DFT results

## product complex of the gas-phase protolysis Cu(dmap)2 + HCOOH → Cu(HCOO)(dmap) + Hdmap, doublet; Hdmap: 1-dimethylamino-2-propanol, dmap: 1-dimethylamino-2-propoxide
ωB97X-D3(BJ) results
r(Cu–N) of the scissile bond: 2.10 Å
Mayer bond order (MBO) of the Cu–N bond cleaved during the reaction: 0.57
r(H–O) of the scissile bond: 1.66 Å
Mayer bond order (MBO) of the H–O bond cleaved during the reaction: 0.16
Cu-O internuclear distance for the bond formed in going from reactants to products: 1.98 Å
Mayer bond order of the Cu–O bond formed in the reaction: 0.55

## transition state of the gas-phase protolysis Cu(dmap)2 + (CH3)2NNH2 → Cu(CH3N(CH3)NH)(dmap) + Hdmap, doublet path; Hdmap: 1-dimethylamino-2-propanol, dmap: 1-dimethylamino-2-propoxide
ωB97X-D3(BJ) results
bond-breaking Cu···N distance: 2.08 Å
bond order (Mayer) of the Cu–N bond undergoing cleavage: 0.57
bond-breaking H···N distance: 1.21 Å
bond order (Mayer) of the H–N bond undergoing cleavage: 0.56
length of the developing copper–nitrogen bond: 2.02 Å
Mayer bond order of the incipient Cu···N bond: 0.60

## gas-phase ligand exchange Cu(iPr-amd) + Al(N(CH3)2)3 → Cu(N(CH3)2) + Al(N(CH3)2)2(iPr-amd), iPr-amd: N,N'-diisopropylacetamidinate
ωB97X-D3(BJ) results
interatomic distance R(Cu-N) of the newly created bond in the first product: 1.83 Å
Mayer bond order (MBO) of the newly formed Cu–N bond in the first product: 0.94
Cu Hirshfeld charge (first product): 0.36 e
r(Al–N) for the bond formed in the second product: 1.94 Å
Al-N Mayer BO (bond formed, product 2): 1.38
Hirshfeld charge on Al in the second product: 0.49 e